Calculated properties

## Si(100)-(2×1) surface with all dimers doubly occupied by F (one per dimer atom), one impact of a neutral 5 eV H atom, incident along the normal, on a line that passes 1.31 Å from Si 2.5 Å below the top and 0.63 Å from Si 3.9 Å below the top, slab at 0 K, depths below the host's highest atom, negative above it
r²SCAN molecular dynamics results
remark: one trajectory, not a mean
kinetic energy of the slab (at 12.5 fs): 0.00 eV
kinetic energy of the slab (at 14.4 fs): 0.00 eV
kinetic energy of the slab (at 21.9 fs): 0.28 eV
kinetic energy of the slab (at 30.6 fs): 0.60 eV
kinetic energy of the slab (at 37.3 fs): 0.29 eV
kinetic energy of the slab (at 46.4 fs): 0.22 eV

## clean Pt(111), one impact of a neutral 6.8 eV Xe atom, 45° off normal, 0 K slab, initial line of flight 1.84 and 1.91 Å from two Pt atoms of the top layer, depth z positive into the slab from the outermost host atom
r²SCAN molecular dynamics results
remark: one trajectory, not a mean
kinetic energy of the slab (at 1.3 fs): 0.00 eV
kinetic energy of the slab (at 24 fs): 0.00 eV
kinetic energy of the slab (at 44.4 fs): 0.00 eV
kinetic energy of the slab (at 64.9 fs): 0.00 eV
kinetic energy of the slab (at 85.7 fs): 0.01 eV
kinetic energy of the slab (at 108.1 fs): 0.19 eV

## bare W(100), one impact of a neutral 25 eV He atom, incident along the normal, on a line that passes 1.18 Å from W at the top and 1.37 Å from W 1.5 Å below the top, slab at 0 K, depths below the host's highest atom, negative above it
r²SCAN molecular dynamics results
remark: one trajectory, not a mean
kinetic energy of the slab (at 53.3 fs): 2.30 eV
kinetic energy of the slab (at 94 fs): 1.86 eV
kinetic energy of the slab (at 136 fs): 1.53 eV

## surface-fluorinated monoclinic HfO2(-111) (F areal density 18.3 nm⁻²), one impact of a neutral 25 eV Ar atom, incident along the normal, aimed at a point 0.1 Å from the middle of the widest gap between the top atoms, on a line that passes 1.73 Å from F 1.0 Å above the top and 1.85 Å from F 0.3 Å above the top, slab at 0 K, depths below the host's highest atom, negative above it
r²SCAN molecular dynamics results
remark: one trajectory, not a mean
kinetic energy of the slab (at 132.7 fs): 6.64 eV
kinetic energy of the slab (at 174.6 fs): 7.57 eV

## graphite(0001), one impact of a neutral 5 eV Ar atom, incident at 45° from the normal, on a line that passes 2.00 Å from C at the top and 1.01 Å from C at the top, slab at 0 K, depths below the host's highest atom, negative above it
r²SCAN molecular dynamics results
remark: the total energy wasn't well conserved; one trajectory, not a mean
kinetic energy of the slab (at 80.6 fs): 0.86 eV
kinetic energy of the slab (at 98.8 fs): 1.01 eV
kinetic energy of the slab (at 117 fs): 0.84 eV
kinetic energy of the slab (at 135.2 fs): 0.78 eV
kinetic energy of the slab (at 153.3 fs): 0.94 eV
kinetic energy of the slab (at 194.9 fs): 1.47 eV